First-principles data

When interstitial O at the C core of the 90° Shockley partial in SiC [F-43m, cubic] (Burgers vector 1/6⟨112⟩, line along ⟨110⟩, glide plane (111), core structure: glide set, with the double-period reconstruction, one defect per 12.3 Å of line) is calculated with dielectric-dependent r²SCAN hybrid on r²SCAN geometries (remark: the same calculation in r2SCAN missed its lab check in Si; the core shifts or is rebuilt, so it depends on the defects' spacing), the binding energy to the dislocation (positive if they attract, Fermi level at mid-gap, charge +2 at the core and 0 in the bulk) is 4.67 eV. We ran LC-ωPBE-D3(BJ)/SMD//B3LYP-D4 on the wet-etch step in which HF and H3O⁺ in water jointly break the Si-N bond of the SiBN cluster model SiF3-NHBH2 (associative reaction path, 1 M etchant as a preformed complex, 3 added explicit waters) (remark: this method missed its lab check; ωB97M-V's Si-N barriers are far below those from measured etch rates) and found that its Gibbs energy barrier at 25 °C (largest rise from the reactants or any minimum reached first) is 59.7 kJ/mol and its log10 of the Eyring rate per bond in s⁻¹ (25 °C, 1 mol/L of preassociated etchant) is 2.3. When the reaction O(surface) + F2(g) → 2 F(surface) + 1/2 O2(g) on rearranged form of fluorinated α-Al2O3(1-102), with terminal F and bridging F, after replacing 1.6 O per nm² by 2 F each (1.22 nm² cell) is calculated with RPBE//r²SCAN+rVV10 (remark: not checked against measurements; a rebuilt layer, which a real surface needn't reach), the mean reaction energy (from zero up to this coverage) is -4.38 eV. We ran r²SCAN on HSE06 geometries on Ca on Ga's site next to Ge on Ga's site in wurtzite GaN [P63mc] (charge +1, spin 1/2, about C1 symmetry, nucleus: Ga with 4 N at 1.92 to 1.96 Å, 1.96 Å from the atom with the most spin, the higher in isotropic coupling's size of 2 such) and found that its quadrupole coupling eQVzz/h of ⁶⁹Ga is 17.3 MHz and its net spin on the atom (in its Voronoi cell) is -0.008 electrons. When Tc on Ga's site in β-Ga2O3 [C2/m] (charge +2, spin 1, on the Ga site with 6 O at a mean 2.00 Å, about C1 symmetry, nucleus: Tc with 6 O at 1.84 to 2.05 Å, part of the defect and with the most spin) is calculated with PBEsol on HSE06 geometries (remark: transition-metal guests' couplings missed their lab check; the orbital term is left out, and may be large), the isotropic ⁹⁹Tc hyperfine coupling a is -219 MHz and the axial ⁹⁹Tc hyperfine coupling b (A∥ = a + 2b) is 59.4 MHz. We ran r²SCAN+rVV10//rev-vdW-DF2 on AlI3* dissociation into AlI2* and I* on Al-terminated Al3Ti(110) with 15.0 preadsorbed F atoms per nm² (in-plane cell area 1.4 nm²) (remark: the same calculation in rev-vdW-DF2 missed its lab check on clean surfaces' barriers; the layer has a lower arrangement that the search missed; the surface itself rearranges; the layer rearranges into a higher form than its reference, and a lower one may exist; may include a further rebuilding of the surface; any barrier to entering the layer is left out; only an estimate, as no saddle converged) and found that its energy of the transition state relative to the gas-phase reactant is 0.02 eV. We ran rev-vdW-DF2 on an ordered monolayer of the alcohol C10H5F17O (R-OH → RO* + ½ H2, R = 1H,1H,2H,2H-perfluorodecyl) on pristine RuAl(110) (surface density 3.19 molecules per nm², 2 in each cell) (remark: this kind of calculation missed its lab check; r2SCAN+rVV10's magnetism here may be an artefact; such tilts were far too large) and found that its mean tilt of the tails from the surface normal is 39 degrees. We ran PBE0-D3(BJ) on r²SCAN+rVV10 geometries on the reaction La-O + NH3 → La-NH2 + H-O of one molecule with one La-O bond in non-crystalline La2Si2O7 (single typical site, bond length 2.68 Å, first shell of target La: 7 O, of leaving O: 1 Si and 3 La, angles to the bond at O: 88°, 102°, 105°) (remark: barely checked against measurements; a learned potential made the glass; other bonds change too; probably about 0.2 eV too low, to judge by coupled cluster on molecules; the search is unsure in glasses with a metal; a higher saddle may lie on the way) and found that its activation barrier (from the molecule's lowest state beside the bond) is 0.89 eV. We ran PBEsol on Ru substituting for Si at the coincidence interface of Si-terminated CoSi2(111) with Ti(0001) (one solute atom per 0.86 nm², matched at 7:12 surface cells, rotated by 10.9°, Ti strained by -2.2% and -2.2%) (remark: not checked against measurements; an idealized interface, with no sites tried inside the Ti; the partner has distorted; a lower, rearranged form isn't counted; the interface was relaxed in a higher electronic state) and found that its segregation energy from a substitutional site in bulk CoSi2 (negative if bound) (most stable site) is -0.17 eV. We ran one-shot HSE06 on r²SCAN+rVV10 orbitals and geometries on a free-standing (101) film of 4 cation layers cut from polar orthorhombic (Pca21) HfO2 (polar axis c, with 1 × (OH⁻ added on the positive face and H⁺ added on the negative face) per 36 Å² cell) (remark: not checked against measurements; the bare film is only metastable) and found that its energy change from the bare film (per pair of charges put on the faces, taking up H2O, negative if favorable) is -2.599 eV. When a silicon substitutional on hafnium paired with a fluorine substitutional on oxygen in HfZrO4 [Pc, monoclinic] (polar orthorhombic phase, Hf and Zr in alternate (001) planes, charge 0, spin 1/2, on the O site with 2 Hf and 1 Zr at a mean 2.11 Å, about C1 symmetry, nucleus: Zr with 7 O at 2.10 to 2.29 Å, 3.3 Å from the atom with the most spin) is calculated with r²SCAN on HSE06 geometries (remark: this charge is never the stable one; the isotropic part lacks core polarization; in a test radical the isotropic part was over 25% off the all-electron value), the axial ⁹¹Zr hyperfine coupling b (A∥ = a + 2b) is -0.84 MHz. We ran PBEsol on HSE06 geometries on the oxygen vacancy paired with a nitrogen substitutional on oxygen in C-type Y2O3 (charge 0, spin 1/2, about C1 symmetry, nucleus: O with 4 Y at 2.22 to 2.35 Å, 2.22 Å from the atom with the most spin) and found that its isotropic ¹⁷O hyperfine coupling a is -12.6 MHz, its axial ¹⁷O hyperfine coupling b (A∥ = a + 2b) is -2.92 MHz, its quadrupole coupling eQVzz/h of ¹⁷O is 0.77 MHz and its net spin on the atom (in its Voronoi cell) is 0.052 electrons.